Simulation summary

PBEsol run on (Ca, Hf)-codoped w-AlN with Ca on 8.33% and Hf on 8.33% of cation sites, (0001) film, +1% epitaxial strain, one Al40Ca4Hf4N48 SQS supercell, single-domain state (remark: not checked against measurements) finished: elastic constant C11 = 298 GPa, elastic constant C12 = 126 GPa, elastic constant C13 = 114 GPa, elastic constant C33 = 241 GPa, elastic constant C44 = 98 GPa
PBEsol run on polar orthorhombic (Pca21) HfO2 with Dy on 6.25% of the cation sites and compensating vacancies on 1.56% of the O sites, stress-free, one quasi-random Hf30Dy2O63 cell, single domain, axis 1 the long one and 3 along the polarization as counted from fluorite (remark: not checked against measurements) finished: elastic constant C11 = 370 GPa, elastic constant C22 = 379 GPa, elastic constant C33 = 375 GPa, elastic constant C23 = 127 GPa, elastic constant C13 = 117 GPa, elastic constant C12 = 148 GPa
r2SCAN+rVV10 run on Ce-doped polar orthorhombic HfO2 (Pca2₁) with Ce on 6.25% of cation sites, ε_biax = +2%, (001) film, one Hf30Ce2O64 SQS, monodomain, axes: 1 long, 3 along P (P = 0 in fluorite) (remark: not checked against measurements) finished: elastic constant C11 = 265 GPa, elastic constant C22 = 379 GPa, elastic constant C33 = 359 GPa, elastic constant C23 = 114 GPa, elastic constant C13 = 75 GPa, elastic constant C12 = 85 GPa
PBEsol run on GaN (wurtzite), Y content 33.3% of cation sites, (0001) film, -1% epitaxial strain, one Ga32Y16N48 SQS supercell, single-domain state (remark: not checked against measurements) finished: elastic constant C11 = 228 GPa, elastic constant C12 = 126 GPa, elastic constant C13 = 118 GPa, elastic constant C33 = 215 GPa, elastic constant C44 = 53 GPa
PBEsol run on vacancy-compensated Er-doped Pca2₁ HfO2, Er on 6.25% of cation sites and vacancies on 1.56% of O sites, ε_biax = 0%, (111) film, one Hf30Er2O63 SQS, monodomain, axes: 1 long, 3 along P (P = 0 in fluorite) (remark: not checked against measurements) finished: elastic constant C11 = 373 GPa, elastic constant C22 = 382 GPa, elastic constant C33 = 379 GPa, elastic constant C23 = 128 GPa, elastic constant C13 = 118 GPa, elastic constant C12 = 149 GPa
r2SCAN+rVV10 run on vacancy-compensated La-doped Pca2₁ HfO2, La on 6.25% of cation sites and vacancies on 1.56% of O sites, ε_biax = +3%, (001) film, one Hf30La2O63 SQS, monodomain, axes: 1 long, 3 along P (P = 0 in fluorite) (remark: not checked against measurements) finished: elastic constant C11 = 34 GPa, elastic constant C22 = 306 GPa, elastic constant C33 = 305 GPa, elastic constant C23 = 79 GPa, elastic constant C13 = -3 GPa, elastic constant C12 = -18 GPa
r2SCAN run on (Zn, Ti)-codoped w-AlN with Zn on 4.17% and Ti on 4.17% of cation sites, fully relaxed, single Al44Zn2Ti2N48 SQS, single domain (remark: not checked against measurements) finished: elastic constant C11 = 389 GPa, elastic constant C12 = 139 GPa, elastic constant C13 = 110 GPa, elastic constant C33 = 361 GPa, elastic constant C44 = 116 GPa
r2SCAN+rVV10 run on GaN (wurtzite), Sc content 16.7% of cation sites, (0001) film, -1% epitaxial strain, one Ga40Sc8N48 SQS supercell, single-domain state (remark: not checked against measurements) finished: elastic constant C11 = 331 GPa, elastic constant C12 = 151 GPa, elastic constant C13 = 120 GPa, elastic constant C33 = 333 GPa, elastic constant C44 = 81 GPa